Relaxed structures from a DFT study of gaseous HfCl3(hmds); name: (bis(trimethylsilyl)amido)trichlorohafnium

They can include metastable forms and fragments. An ion may have rearranged or come apart. Learned potentials proposed many of the starting structures.

The neutral form of HfCl3(hmds) (6 C, 3 Cl, 18 H, 1 Hf, 1 N and 2 Si atoms, singlet), relaxed in ωB97X-D3(BJ):
31
pbc="F F F"
Hf 0.461 2.489 -0.532
Cl -1.297 4.006 -0.14
Cl 2.179 3.259 0.847
Cl 1.46 2.48 -2.667
C -2.482 -0.966 -0.202
Si -1.058 -0.111 -1.052
C -0.161 -1.258 -2.218
C -1.841 1.273 -2.069
N 0.067 0.629 0.057
Si 0.973 -0.281 1.258
C 2.74 -0.436 0.675
C 0.854 0.574 2.913
C 0.278 -2.005 1.486
H -2.869 -0.352 0.627
H -2.211 -1.954 0.194
H -3.302 -1.109 -0.926
H -0.863 -1.726 -2.927
H 0.363 -2.064 -1.682
H 0.587 -0.696 -2.799
H -1.191 2.02 -2.552
H -2.324 0.756 -2.915
H -2.626 1.802 -1.51
H 3.222 0.545 0.556
H 3.338 -1.02 1.394
H 2.778 -0.955 -0.296
H 1.377 -0.021 3.68
H 1.296 1.579 2.907
H -0.201 0.663 3.22
H 0.217 -2.584 0.553
H 0.953 -2.55 2.166
H -0.718 -1.988 1.953

The cation of HfCl3(hmds) (6 C, 3 Cl, 18 H, 1 Hf, 1 N and 2 Si atoms, charge +1, doublet), relaxed in ωB97X-D3(BJ):
31
pbc="F F F"
Hf 0.671 2.582 -0.48
Cl -1.098 4.009 -0.135
Cl 2.375 3.267 0.899
Cl 1.52 2.435 -2.616
C -2.467 -1.024 -0.165
Si -1.152 -0.125 -1.115
C -0.069 -1.188 -2.196
C -1.923 1.266 -2.081
N 0.056 0.587 0.038
Si 0.942 -0.366 1.302
C 2.661 -0.417 0.578
C 0.764 0.616 2.869
C 0.263 -2.074 1.527
H -2.801 -0.449 0.713
H -2.161 -2.026 0.159
H -3.337 -1.133 -0.833
H -0.719 -1.644 -2.961
H 0.425 -1.998 -1.642
H 0.694 -0.59 -2.715
H -1.228 1.946 -2.597
H -2.506 0.783 -2.884
H -2.628 1.857 -1.48
H 3.13 0.572 0.471
H 3.287 -1.005 1.27
H 2.67 -0.927 -0.397
H 1.279 0.058 3.669
H 1.209 1.619 2.825
H -0.295 0.704 3.16
H 0.214 -2.662 0.6
H 0.951 -2.602 2.209
H -0.727 -2.071 2.005

The anion of HfCl3(hmds) (6 C, 3 Cl, 18 H, 1 Hf, 1 N and 2 Si atoms, charge -1, doublet), relaxed in ωB97X-D3(BJ):
31
pbc="F F F"
Hf 0.622 2.509 -0.261
Cl -1.283 3.622 0.772
Cl 2.38 3.809 0.805
Cl 1.77 2.156 -2.387
C -2.549 -1.009 -0.307
Si -1.11 -0.117 -1.131
C -0.256 -1.318 -2.299
C -1.866 1.256 -2.169
N -0.012 0.543 -0.002
Si 0.923 -0.252 1.189
C 2.719 -0.395 0.654
C 0.852 0.665 2.828
C 0.315 -2.006 1.538
H -3.023 -0.351 0.44
H -2.232 -1.933 0.201
H -3.311 -1.279 -1.058
H -0.954 -1.718 -3.053
H 0.181 -2.17 -1.752
H 0.561 -0.794 -2.821
H -1.105 1.813 -2.739
H -2.572 0.817 -2.895
H -2.42 1.973 -1.542
H 3.172 0.601 0.52
H 3.318 -0.945 1.4
H 2.791 -0.923 -0.312
H 1.379 0.097 3.615
H 1.319 1.66 2.758
H -0.195 0.807 3.141
H 0.273 -2.622 0.626
H 1.002 -2.498 2.247
H -0.689 -1.997 1.992

The neutral form of HfCl2(hmds) (6 C, 2 Cl, 18 H, 1 Hf, 1 N and 2 Si atoms, doublet), relaxed in ωB97X-D3(BJ):
30
pbc="F F F"
Hf 2.69 0.261 0.018
Cl 3.529 2.45 -0.25
Cl 4.008 -1.674 0.313
C -0.49 -2.667 -0.037
Si -0.006 -1.155 -1.022
C -1.488 -0.47 -1.934
C 1.266 -1.676 -2.299
N 0.7 0.053 0.019
Si -0.24 1.122 1.027
C -1.652 0.21 1.846
C -0.889 2.557 0.022
C 0.863 1.807 2.382
H -1.268 -2.444 0.708
H -0.874 -3.456 -0.703
H 0.385 -3.072 0.496
H -1.895 -1.24 -2.61
H -2.297 -0.164 -1.254
H -1.207 0.402 -2.545
H 1.575 -0.84 -2.946
H 0.81 -2.443 -2.947
H 2.167 -2.131 -1.859
H -1.279 -0.617 2.471
H -2.365 -0.205 1.118
H -2.208 0.902 2.499
H -0.054 3.098 -0.452
H -1.574 2.226 -0.773
H -1.432 3.268 0.665
H 1.265 1.012 3.03
H 1.703 2.408 2
H 0.258 2.477 3.016

The cation of HfCl2(hmds) (6 C, 2 Cl, 18 H, 1 Hf, 1 N and 2 Si atoms, charge +1, singlet), relaxed in ωB97X-D3(BJ):
30
pbc="F F F"
Hf 1.865 0.444 -0.324
Cl 3.473 -0.668 0.961
Cl 2.345 2.041 -1.964
C -1.441 -0.911 -2.464
Si -0.269 -1.305 -1.092
C 1.517 -1.392 -1.891
C -0.552 -2.925 -0.251
N -0.041 -0.004 0.002
Si -0.45 1.137 1.214
C -1.673 2.399 0.647
C 1.266 2.064 1.398
C -0.812 0.365 2.853
H -1.162 0.022 -2.978
H -1.474 -1.722 -3.207
H -2.459 -0.785 -2.063
H 1.324 -2.233 -2.577
H 1.849 -0.594 -2.584
H 2.375 -1.769 -1.299
H 0.234 -3.137 0.49
H -0.579 -3.753 -0.977
H -1.519 -2.912 0.276
H -2.648 1.92 0.464
H -1.351 2.881 -0.288
H -1.825 3.18 1.408
H 2.127 1.549 1.871
H 1.616 2.74 0.593
H 0.961 2.773 2.184
H -1.738 -0.23 2.792
H 0 -0.305 3.173
H -0.96 1.131 3.631

The anion of HfCl2(hmds) (6 C, 2 Cl, 18 H, 1 Hf, 1 N and 2 Si atoms, charge -1, singlet), relaxed in ωB97X-D3(BJ):
30
pbc="F F F"
Hf 2.042 1.774 -0.804
Cl 4.172 0.875 -1.459
Cl 1.586 4.132 -0.796
C -1.184 -0.732 -2.334
Si -0.98 0.577 -1
C -2.391 0.357 0.24
C -1.33 2.241 -1.794
N 0.554 0.484 -0.219
Si 0.894 -0.649 1.034
C 2.72 -1.036 1.231
C 0.252 -0.083 2.709
C 0.11 -2.331 0.666
H -1.073 -1.751 -1.933
H -2.178 -0.654 -2.809
H -0.416 -0.586 -3.11
H -2.365 1.165 0.989
H -2.364 -0.603 0.776
H -3.357 0.421 -0.291
H -2.359 2.22 -2.198
H -0.633 2.467 -2.614
H -1.261 3.064 -1.066
H 3.303 -0.16 1.55
H 3.161 -1.402 0.29
H 2.824 -1.83 1.993
H 0.745 0.861 2.991
H 0.469 -0.837 3.486
H -0.835 0.092 2.693
H 0.346 -3.03 1.487
H -0.984 -2.296 0.557
H 0.53 -2.75 -0.263
